DFT results

PaTiN$_{3}$ (space group Pnma, #62) by r²SCAN -> shear elastic modulus 130.2 GPa, Young's modulus 332 GPa
Ag$_{2}$ZnSiS$_{4}$ (space group I$\bar{4}$2m, #121) by r2SCAN+rVV10 -> shear elastic modulus 21 GPa, Young's modulus 56 GPa
Sr3MnAsF5 (space group R-3m) by r2SCAN+U -> shear elastic modulus 34 GPa, Young's modulus 86 GPa
Cd$_{17}$Br$_{32}$ (space group R$\bar{3}$, #148) by r2SCAN+rVV10 -> shear elastic modulus 10 GPa, Young's modulus 28 GPa
potassium pentafluorotellurate (space group Pbcm, #57) by r2SCAN+rVV10 -> shear elastic modulus 11 GPa, Young's modulus 28 GPa
Ta$_{13}$Ir$_{12}$Cu$_{2}$ (space group I4/mmm, #139) by r²SCAN -> shear elastic modulus 109 GPa, Young's modulus 288 GPa
MgBeSe$_{2}$ (space group I$\bar{4}$2d, #122) by r²SCAN -> shear elastic modulus 30 GPa, Young's modulus 78 GPa
K$_{2}$Hg(TeO$_{3}$)$_{2}$ (space group P$\bar{1}$, #2) by r²SCAN -> shear elastic modulus 16 GPa, Young's modulus 43 GPa
Li$_{2}$B$_{3}$O$_{4}$N (space group Cmc2$_{1}$, #36) by r²SCAN -> shear elastic modulus 120 GPa, Young's modulus 295 GPa
needle-like SrHfSe3 (space group Pnma) by r2SCAN+rVV10 -> shear elastic modulus 37 GPa, Young's modulus 93 GPa
VFeAu (space group P4/nmm, #129) by PBEsol -> shear elastic modulus 51 GPa, Young's modulus 141 GPa
Zn$_{3}$TeSe$_{2}$ (space group Imm2, #44) by r2SCAN+rVV10 -> shear elastic modulus 28 GPa, Young's modulus 73 GPa
Heusler Ru$_{2}$MnSn by r²SCAN -> shear elastic modulus 109 GPa, Young's modulus 277 GPa
LuNiO$_{2}$ (space group P2$_{1}$/m, #11) by r2SCAN+U -> shear elastic modulus 45 GPa, Young's modulus 123 GPa
MgV$_{3}$Si$_{2}$O$_{8}$ (space group R$\bar{3}$m, #166) by r2SCAN+U -> shear elastic modulus 112 GPa, Young's modulus 284 GPa
Y$_{10}$TiB$_{16}$O$_{3}$ (space group P$\bar{3}$m1, #164) by r²SCAN -> shear elastic modulus 152 GPa, Young's modulus 352 GPa
KCrTe$_{2}$ (space group R$\bar{3}$m, #166) by r2SCAN+rVV10 -> shear elastic modulus 24 GPa, Young's modulus 60 GPa
cesium hexafluorosilicate (space group Fm$\bar{3}$m, #225) by r²SCAN -> shear elastic modulus 7 GPa, Young's modulus 19 GPa
Mg$_{2}$VO$_{3}$ (space group Cm, #8) by r2SCAN+U -> shear elastic modulus 125 GPa, Young's modulus 302 GPa
TaOsC (space group P3) by r²SCAN -> shear elastic modulus 212.5 GPa, Young's modulus 532 GPa
Fe6NiRh4Ga (space group P4/mmm) by r²SCAN -> shear elastic modulus 84 GPa, Young's modulus 222 GPa
Zr(HPO$_{4}$)F$_{2}$ (space group P2, #3) by r²SCAN -> shear elastic modulus 23 GPa, Young's modulus 58 GPa
Sc$_{3}$In$_{3}$N$_{2}$O$_{2}$F$_{20}$ (space group P$\bar{1}$, #2) by r²SCAN -> shear elastic modulus 28 GPa, Young's modulus 66 GPa
FrNiO2 (space group Cmce) by r²SCAN -> shear elastic modulus 14 GPa, Young's modulus 37 GPa
ammonium copper trifluoride (space group Pna2$_{1}$, #33) by r²SCAN -> shear elastic modulus 26 GPa, Young's modulus 68 GPa
NbW$_{3}$O$_{8}$ (space group Fmmm, #69) by r2SCAN+U -> shear elastic modulus 79 GPa, Young's modulus 214 GPa
iron phosphate (space group P$\bar{1}$, #2) by r2SCAN+U -> shear elastic modulus 31 GPa, Young's modulus 73 GPa
MgMn$_{3}$CoNi$_{3}$ (space group P4/nmm, #129) by r²SCAN -> shear elastic modulus 94 GPa, Young's modulus 234 GPa
NaBaAlWO$_{6}$ (space group P1, #1) by r²SCAN -> shear elastic modulus 40 GPa, Young's modulus 100 GPa
AlRuO$_{4}$ (space group P2$_{1}$/c, #14) by r²SCAN -> shear elastic modulus 116 GPa, Young's modulus 300 GPa
AlCr7O12 (space group R3) by r2SCAN+U -> shear elastic modulus 126 GPa, Young's modulus 321 GPa
orthorhombic-I zirconia (space group Pbca, #61) by PBEsol -> shear elastic modulus 107 GPa, Young's modulus 277 GPa [measured: ZrO2 (monoclinic, P21/c): shear modulus 96 GPa (polycrystal, 298 K); ZrO2 (phase not stated): Young's modulus 210 GPa (ceramic)]